Simulation summary

Task: estimate the PBEsol+D3 result for ordered K0.75Na0.25H in Pm-3m, #221 (remark: doubtful: the cell and its end members may not have kept one structure).
Answer: energy of mixing from NaH and KH in the Fm-3m structure 34.81 meV/atom